With r2SCAN-D4/SMD//B3LYP-D4 with no outer waters and a literature proton hydration energy, we obtain for the acid dissociation [Co(C₂H₃O₂)(H₂O)₅]⁺ ⇌ [Co(C₂H₃O₂)(OH)(H₂O)₄] + H⁺ in water (ligand, in any protonation state: acetate) (remark: the same calculation in ωB97M-V/SMD missed its lab check; the method's mean absolute error on like measurements is 4.0 log units) a −log Ka at 25 °C of 11.2. Calculations on a full inhibitor layer of butanoic acid (bound by nPrCOOH → C4H7O2* + ½ H2) on bare Ru(0001) slab (1.57 nm² periodic slab, molecular surface concentration 6.3 nm⁻²) with rev-vdW-DF2//r2SCAN+rVV10 (remark: r2SCAN+rVV10 missed its lab check on layers' densities and losses) yield a mean reaction energy per molecule of -1.45 eV and a reaction energy of re-inserting the least stable molecule into the layer of -1.21 eV.